## monoclinic Ag5F (No. 8)
DFT (r2SCAN) results
nearest neighbours (Ag–F): 2.31 Å
nearest neighbours (Ag–Ag): 2.84 Å

## monoclinic K2CeUN4 (No. 10)
DFT (r2SCAN) results
nearest neighbours (U–N): 2.11 Å
nearest neighbours (Ce–N): 2.36 Å
nearest neighbours (K–N): 2.88 Å

## KLi2NpI6 (R3)
r²SCAN+rVV10 results
nearest neighbours (Li–I): 2.94 Å
nearest neighbours (Np–I): 3.13 Å
nearest neighbours (K–I): 3.36 Å

## hexagonal La5YIn3 (No. 193)
DFT (r2SCAN) results
nearest neighbours (La–In): 3.22 Å
nearest neighbours (La–La): 3.55 Å
nearest neighbours (Y–Y): 3.55 Å

## orthorhombic Zr4IrCu (No. 65)
DFT (r2SCAN) results
nearest neighbours (Zr–Ir): 2.84 Å
nearest neighbours (Zr–Cu): 2.85 Å

## monoclinic BaAgAl (No. 12)
DFT (r2SCAN) results
nearest neighbours (Ag–Al): 2.65 Å
nearest neighbours (Ba–Ag): 3.38 Å

## triclinic LiCe2I6 (No. 2)
r²SCAN+rVV10 results
nearest neighbours (Li–I): 3.01 Å
nearest neighbours (Ce–I): 3.07 Å

## triclinic BaAg2Te2Se6 (No. 2)
r²SCAN+rVV10 results
nearest neighbours (Te–Se): 2.58 Å
nearest neighbours (Ag–Se): 2.63 Å
nearest neighbours (Ba–Se): 3.23 Å

## orthorhombic ScRuSi2 (No. 62)
DFT (r2SCAN) results
nearest neighbours (Ru–Si): 2.37 Å
nearest neighbours (Sc–Si): 2.77 Å

## Nb6W2Mo (C2/m)
DFT (r2SCAN) results
nearest neighbours (Nb–W): 2.77 Å
nearest neighbours (W–Mo): 2.78 Å
nearest neighbours (Nb–Mo): 2.79 Å
nearest neighbours (Nb–Nb): 2.80 Å

## tetragonal Y2PdPt2 (No. 127)
DFT (r2SCAN) results
nearest neighbours (Pt–Pt): 2.76 Å
nearest neighbours (Y–Pt): 2.78 Å
nearest neighbours (Pd–Pt): 2.94 Å

## monoclinic Rb4TlO3 (No. 9)
r²SCAN+rVV10 results
nearest neighbours (Tl–O): 2.22 Å
nearest neighbours (Rb–O): 2.66 Å